Compound, Symmetry, Case, lab value, Method, Remark, Result
monoclinic Ga₂S₃, -, "(010) facet, 6.3 Å thick film", "bulk Ga2S3 (α, monoclinic, Cc): optical gap 3.44 eV", PBE0@PBE, -, calculated smallest direct gap 3.775 eV
TaW2, Fmmm, "(100) surface, 4.8 Å film", -, PBEsol, "doubtful: the cells may differ in a second way, such as a distortion that only some of them made, so their differences needn't come from the stated change", work function 4.12 eV
alpha-CTa₂, -, "(112̄0) facet, 7.7 Å thick film", -, PBEsol, -, density of states within about 0.2 eV of the Fermi level 0.635 states/eV per atom
monoclinic FePdSi₂, #4, -, -, PBE, -, shortest distance between two atoms 2.321 Å
hexagonal ordered Ta₀.₂₅Nb₀.₇₅N, #187, "(112̄0) facet, 7.4 Å thick film", -, r2SCAN, -, density of states within about 0.2 eV of the Fermi level 0.362 states/eV per atom
tetragonal GeSc₂Te₄, #119, "(100) facet, 8.9 Å thick film", -, PBE, -, electron affinity 4.16 eV
Zn3SSeTe, P3m1, "neutral Zn vacancy (next to 3 Se and 1 Te), under +0.75% of biaxial strain in the (0001) plane (on the ordered crystal's own axes), 24-atom cell", -, LAK, -, calculated widest gap near the Fermi level 1.578 eV; calculated gap between filled and empty levels 0.000 eV
tetragonal HfSiO₄, #113, "(100) facet, 4.5 Å thick film", -, PBE, doubtful: it includes the strain energy of another functional's geometry, surface energy 0.15 J/m²
ZrTaB2, R-3m, "neutral Zr-on-Ta antisite, 28-atom cell", -, PBE, -, mean outward shift of the defect site's first shell of neighbours 0.060 Å; largest shift of a host atom 0.061 Å
rhombohedral CoPd, #166, "(112̄0) facet, 9.2 Å thick film", -, PBEsol, -, density of states within about 0.2 eV of the Fermi level 1.267 states/eV per atom; spin polarisation near the Fermi level -70.87 %; largest spin moment on one atom 1.994 μB
Tl4Al4P4SbAs3, P3m1, -, -, PBEsol+D3(BJ), -, calculated band gap 0.00 eV
trigonal Cu₂Sb₂Se₅, #164, -, -, PBE+D3(BJ), -, lattice constant a 3.827 Å; lattice constant c 15.12 Å; density 6.624 g/cm³; mean distance to the nearest neighbour 2.664 Å; mean spacing of the layers 15.12 Å
rutile TiO2, P42/mnm, "neutral F interstitial, 24-atom cell", "undoped TiO2 (rutile, P42/mnm): band gap 3.05 eV (approximate)", PBEsol, -, calculated widest gap near the Fermi level 0.885 eV; calculated gap between filled and empty levels 0.885 eV
tetragonal ordered Cd₀.₈Hg₀.₂Te, #82, "(100) facet, 15.4 Å thick film", -, RPBE, doubtful: it includes the strain energy of another functional's geometry, surface energy 0.38 J/m²
rhombohedral CaCN₂, #166, "neutral Oᵢ, 32-atom host supercell, chemical potentials taken from the elemental phases", -, PBE, -, formation energy 0.65 eV
orthorhombic GeSc₂SeTe₃, #44, "(100) facet, 5.8 Å thick film", -, LDA, -, ionization energy 5.26 eV
GaTe, -, sheet, -, PBEsol, -, ionization energy 5.36 eV
Ti3ZrO8, P-42m, -, -, PBEsol, -, formation energy -3.13 eV per atom
orthorhombic Ni₂PClBr₂, #25, "atomically thin sheet, thickness 1 layer", -, LDA, doubtful: it includes the strain energy of another functional's geometry, formation energy -0.40 eV per atom
pyrochlore Y2Hf2O7, Fd-3m, "Bi substituting for Hf, 1 in 8", -, PBEsol, -, calculated widest gap near the Fermi level 2.303 eV; calculated gap between filled and empty levels 0.183 eV
monoclinic GaAlO₃, -, "neutral Al_Ga, 30-atom host supercell, chemical potentials taken from the elemental phases", -, PBE+D3(BJ), doubtful: it includes the strain energy of another functional's geometry, formation energy -2.88 eV
alpha-quartz GeO₂, #152, "Br_O, 1 out of 18", -, PBEsol, doubtful: it includes the strain energy of another functional's geometry, substitution energy 3.64 eV
cubic MoO₃, #221, "vanadium at the Mo position, 1 out of 8", -, optB88-vdW, doubtful: it includes the strain energy of another functional's geometry, substitution energy 0.58 eV
tetragonal ordered Sn₀.₅Si₀.₅, #119, -, -, MACE-MPA-0 (machine-learned potential), -, volume 21.7 Å³ per atom